First-principles data

LaAgAl6 (P4/mmm)
functional: DFT-r2SCAN
reflectance (450 nm): 63 %
reflectance (550 nm): 58 %
reflectance (633 nm): 55 %
reflectance (650 nm): 55 %